When an O atom (bonded to C, and to Al of the surface) of intact adsorbed EtCOOH on bare NiAl(110) (coverage 1.08 per nm²) is calculated with PBEsol ΔSCF on r2SCAN+rVV10 geometries (remark: its lab check passed, but had no case like this), the Fermi-referenced O 1s XPS binding energy calibrated to a single measured peak is 532.76 eV.
When a surface O atom (bonded to H and Al, and to Si of the adsorbate; 0.3 Å below the adsorbate-free surface's top heavy atom) beside intact adsorbed SiH2 on amorphous Al2O3 with 7.2 OH per nm² (coverage 0.90 per nm²) is calculated with r2SCAN ΔSCF on r2SCAN+rVV10 geometries (remark: its lab check passed, but had no case like this; one small patch, and a learned potential made the glass; the surface is metastable, as it has a lower form; at best metastable, as a reacted form is lower; a bond of the surface opens), the O 1s binding energy (referenced to the vacuum level of the adsorbate-free surface, calibrated to one measured line) is 538.45 eV, the O 1s binding energy shift relative to the substrate peak is 2.41 eV, the O 1s XPS shift due to initial-state effects, measured from the substrate's own peak is 1.69 eV and the final-state term of ΔE_B(O 1s) relative to the substrate peak is 0.72 eV.
When a surface O atom (bonded to 3 La, and to Hf of the adsorbate; 0.5 Å above the adsorbate-free surface's top heavy atom) beside the adsorbed product of the step HfCl4 → HfCl3* + Cl* on clean (0001) surface of hexagonal La2O3 (surface concentration Γ = 0.83 nm⁻²) is calculated with HSE06 ΔSCF on r2SCAN+rVV10 geometries (remark: its lab check passed, but had no case like this; the product may have lower forms; a little less sure, as it converged slowly), the O 1s binding energy (referenced to the vacuum level of the adsorbate-free surface, calibrated to one measured line) is 534.22 eV.
When a surface O atom (bonded to 3 Ti, and to B of the adsorbate; 0.2 Å above the adsorbate-free surface's top heavy atom) beside intact adsorbed BCl3 on TiN(111), with a full layer of O in the places of the next N, and H on one O in three (coverage 1.08 per nm²) is calculated with RPBE ΔSCF on r2SCAN+rVV10 geometries (remark: its lab check passed, but had no case like this; an idealized termination), the Fermi-referenced O 1s XPS binding energy calibrated to a single measured peak is 531.57 eV.
We ran HSE06 ΔSCF on r2SCAN+rVV10 geometries on a surface O atom (bonded to Hf, and to Hf of the adsorbate; accepting an H bond from O; 0.1 Å above the adsorbate-free surface's top heavy atom) beside the adsorbed product of the step O-H* + Hf(MeCp)2Me(OMe) → O-Hf(MeCp)2Me* + MeOH on hydroxylated monoclinic HfO2 (-111) facet with 2.3 terminal OH and 2.3 μ-OH groups per nm² (surface concentration Γ = 0.76 nm⁻²) (remark: its lab check passed, but had no case like this; the product may have lower forms) and found that its O 1s binding energy (referenced to the vacuum level of the adsorbate-free surface, calibrated to one measured line) is 534.47 eV and its O 1s binding energy shift relative to the substrate peak is -0.73 eV.
We ran PBEsol ΔSCF on HSE06 geometries on the mean line of the regular O atoms inside the amorphous SiO2 in a stack of SiO2 on relaxed Si0.75Ge0.25(001) (remark: one small model of the interface; the alloy is an ordered stand-in) and found that its energy separation between the O 1s core level and the Si0.75Ge0.25 VBM, after calibration to one experimental XPS peak is 533.11 eV.
When the mean line of the regular O atoms inside the amorphous Al2O3 in a stack of Al2O3 on InP(001) with In termination is calculated with PBEsol ΔSCF on HSE06 geometries (remark: one small model of the interface), the energy separation between the O 1s core level and the InP VBM, after calibration to one experimental XPS peak is 530.43 eV.
We ran r2SCAN ΔSCF on r2SCAN+rVV10 geometries on a surface O atom (bonded to H and Si, and to Hf of the adsorbate; donating an H bond to O; level with the adsorbate-free surface's top heavy atom) beside intact adsorbed HfBr4 on Si(100)-(2×1), with one OH and one H on each dimer, and every OH on the same side of the row (coverage 0.85 per nm²) (remark: its lab check passed, but had no case like this) and found that its O 1s binding energy (referenced to the vacuum level of the adsorbate-free surface, calibrated to one measured line) is 537.24 eV.
When a surface O atom (bonded to Zn and Ga, and to O of the adsorbate; 0.6 Å below the adsorbate-free surface's top heavy atom) beside intact adsorbed O3 on amorphous InGaZnO4 with 6.9 OH per nm² (coverage 0.86 per nm²) is calculated with HSE06 ΔSCF on r2SCAN+rVV10 geometries (remark: its lab check passed, but had no case like this; one small patch, and a learned potential made the glass; the surface is metastable, as it has a lower form; a bond of the surface opens; less sure, as electrons probably drifted into a level that the hole pulls down), the O 1s binding energy (referenced to the vacuum level of the adsorbate-free surface, calibrated to one measured line) is 537.07 eV and the O 1s binding energy shift relative to the substrate peak is 2.53 eV.
We ran r2SCAN ΔSCF on r2SCAN+rVV10 geometries on a surface O atom (bonded to 3 Ru, and to Mo of the adsorbate; 0.4 Å above the adsorbate-free surface's top heavy atom) beside the adsorbed product of the step MoO2Cl2 → MoO2Cl* + Cl* on Ru(0001), with a quarter layer of O in hcp hollows (2×2) (coverage 0.99 per nm²) (remark: its lab check passed, but had no case like this; the product may have lower forms) and found that its Fermi-referenced O 1s XPS binding energy calibrated to a single measured peak is 530.44 eV.
We ran r2SCAN ΔSCF on an O atom (bonded to 2 Hf at 1.97 to 2.01 Å and 1 Ti at 2.04 Å; 2.0 Å into the amorphous HfO2 from the electrode's outer plane) in a stack of TiN(001)/a-HfO2/a-SiO2/TiN(001) with 1.7 nm⁻² of excess O (remark: atoms' shifts narrowly missed their lab check; one small model of the interface; the oxide's binding energies are probably too high) and found that its XPS binding energy of O 1s with respect to the Fermi level, calibrated to a single experimental line is 530.84 eV.
When an O atom (in C13H17HfO; bonded to C and Hf; accepting 2 H bonds from O) of the adsorbed product of the step O-H* + Hf(MeCp)2Me(OMe) → O-Hf(MeCp)2(OMe)* + CH4 on α-cristobalite SiO2(101) with 4.9 Q³ silanols/nm² (surface concentration Γ = 0.61 nm⁻²) is calculated with r2SCAN ΔSCF on r2SCAN+rVV10 geometries (remark: its lab check passed, but had no case like this; the product may have lower forms), the O 1s binding energy (referenced to the vacuum level of the adsorbate-free surface, calibrated to one measured line) is 537.10 eV, the O 1s binding energy shift relative to the substrate peak is -0.87 eV, the O 1s XPS shift due to initial-state effects, measured from the substrate's own peak is -0.15 eV and the final-state term of ΔE_B(O 1s) relative to the substrate peak is -0.72 eV.
When an O atom (in HMgO; bonded to H and Mg) of the adsorbed product of the step O-Mg(C5H5)* + H2O → O-Mg(OH)* + CpH (earlier: MgCp2 binds at O-H and loses Cp as CpH) on MgO with a hydroxylated (111) face carrying bridging OH at an areal density of 13.1 nm⁻² (surface concentration Γ = 1.09 nm⁻²) is calculated with PBEsol ΔSCF on r2SCAN+rVV10 geometries (remark: its lab check passed, but had no case like this; the product may have lower forms), the O 1s binding energy (referenced to the vacuum level of the adsorbate-free surface, calibrated to one measured line) is 533.64 eV and the O 1s binding energy shift relative to the substrate peak is 1.28 eV.
We ran LAK ΔSCF on r2SCAN geometries on an O atom (bonded to 1 Al at 1.87 Å, 2 Hf at 2.08 to 2.56 Å and 1 Ti at 2.08 Å; bonded to the added Al; 2.0 Å into the monoclinic HfO2(010) from the electrode's outer plane) at Al on N's site (2.4 Å into the monoclinic HfO2(010) from the electrode's outer plane) in a stack of m-phase HfO2(010) film between TiN(001) contacts with 3.7 added oxygen atoms per square nanometer (remark: atoms' shifts narrowly missed their lab check; one small model of the interface; includes a wider rearrangement of the stack; atoms move off their sites; the oxide's binding energies are probably too high) and found that its XPS binding energy of O 1s with respect to the Fermi level, calibrated to a single experimental line is 531.21 eV.
When an O atom (bonded to C; one of 6 alike) of gaseous hexacarbonylchromium (Cr(CO)6) (in the isolated-molecule limit) is calculated with PBEsol ΔSCF on r2SCAN+rVV10 geometries, the E_B(O 1s) (E_vac = 0, calibrated to one experimental line) is 539.90 eV and the O 1s XPS peak shift in binding energy, referenced to O with 2 bonded H neighbours in H2O vapour is 0.00 eV.
We ran PBEsol ΔSCF on r2SCAN+rVV10 geometries on an O atom (bonded to C, and to 2 Mo of the surface) of intact adsorbed tricarbonyl(1,3-cyclohexadiene)ruthenium on O-covered Mo(110) (0.50 ML, threefold sites, 2×1) (surface concentration Γ = 0.89 nm⁻²) (remark: its lab check passed, but had no case like this; at best metastable, as a reacted form is lower) and found that its Fermi-referenced O 1s XPS binding energy calibrated to a single measured peak is 531.62 eV.
When an O atom (bonded to Mo) of gaseous tetrachlorooxomolybdenum (MoOCl4) (isolated molecule) is calculated with r2SCAN ΔSCF on r2SCAN+rVV10 geometries (remark: its lab check passed, but lacked some of these elements), the E_B(O 1s) (E_vac = 0, calibrated to one experimental line) is 539.12 eV, the O 1s XPS peak shift in binding energy, referenced to O with 2 bonded H neighbours in H2O vapour is -0.78 eV, the initial-state contribution to the oxygen 1s chemical shift from oxygen with 2 bonded hydrogen neighbours in H2O vapour is 2.78 eV and the final-state relaxation contribution to the O 1s chemical shift from oxygen bonded to 2 hydrogen atoms in the free H2O molecule is -3.56 eV.
We ran r2SCAN ΔSCF on r2SCAN+rVV10 geometries on a surface O atom (bonded to 4 Y; 1.8 Å below the surface's top heavy atom; one of 12 alike) of fluorinated (111)-oriented bixbyite Y2O3 surface with 3.1 μ-F per nm² (remark: its lab check passed, but had no case like this) and found that its E_B(O 1s) (E_vac = 0, calibrated to one experimental line) is 533.85 eV, its O 1s binding energy shift relative to the substrate peak is -0.12 eV, its O 1s XPS shift due to initial-state effects, measured from the substrate's own peak is -0.19 eV and its final-state term of ΔE_B(O 1s) relative to the substrate peak is 0.07 eV.
We ran PBEsol ΔSCF on r2SCAN+rVV10 geometries on an O atom (bonded to H and C) of gaseous trifluoroacetic acid (CF3COOH) (isolated molecule) and found that its E_B(O 1s) (E_vac = 0, calibrated to one experimental line) is 541.32 eV and its O 1s XPS peak shift in binding energy, referenced to O with 2 bonded H neighbours in H2O vapour is 1.42 eV.
When an O atom (in OH; bonded to H, and to 3 Cu of the surface) of reacted H2O2 (split into 2 × OH (on Cu)) on bare Cu(111) (coverage 1.14 per nm²) is calculated with r2SCAN ΔSCF on r2SCAN+rVV10 geometries (remark: other products may be lower), the Fermi-referenced O 1s XPS binding energy calibrated to a single measured peak is 531.15 eV.
We ran RPBE ΔSCF on r2SCAN+rVV10 geometries on an O atom (bonded to N) of gaseous nitrous oxide (N2O) (isolated molecule) and found that its E_B(O 1s) (E_vac = 0, calibrated to one experimental line) is 541.64 eV and its O 1s XPS peak shift in binding energy, referenced to O with 2 bonded H neighbours in H2O vapour is 1.74 eV.
We ran r2SCAN ΔSCF on r2SCAN+rVV10 geometries on a surface O atom (bonded to 2 Zn, and to In of the adsorbate; 0.2 Å above the adsorbate-free surface's top heavy atom) beside the adsorbed product of the step O-InMe2* + H2O → O-InMe(OH)* + CH4 (earlier: InMe3 binds at O-H and loses Me as CH4) on hydroxylated w-ZnO(0001) with a bridging OH coverage of 5.6 nm⁻² (surface concentration Γ = 0.92 nm⁻²) (remark: its lab check passed, but had no case like this; the slab has an unscreened polarization field; the slab's own field lowers the top's lines by roughly 0.2 eV against the substrate's; the product may have lower forms) and found that its O 1s binding energy (referenced to the vacuum level of the adsorbate-free surface, calibrated to one measured line) is 532.40 eV, its O 1s binding energy shift relative to the substrate peak is -0.88 eV and its O 1s XPS shift due to initial-state effects, measured from the substrate's own peak is -0.86 eV.
We ran r2SCAN ΔSCF on r2SCAN+rVV10 geometries on an O atom (bonded to C, and to Si of the surface; accepting an H bond from O) of intact adsorbed hexafluoroacetylacetone (enol) on clean NiSi(010) surface (indexed in Pnma with b as the shortest axis) (surface concentration Γ = 0.89 nm⁻²) (remark: its lab check passed, but had no case like this; the thin slab distorts; the surface is metastable, as it has a lower form) and found that its Fermi-referenced O 1s XPS binding energy calibrated to a single measured peak is 532.34 eV.
We ran r2SCAN ΔSCF on r2SCAN+rVV10 geometries on an O atom (in CO; bonded to C) of reacted Co(CO)3(NO) (split into C2CoNO3 (on Al and Ru) and CO (on Ru)) on bare (110) face of RuAl (surface concentration Γ = 1.00 nm⁻²) (remark: its lab check passed, but had no case like this; other products may be lower) and found that its Fermi-referenced O 1s XPS binding energy calibrated to a single measured peak is 531.69 eV.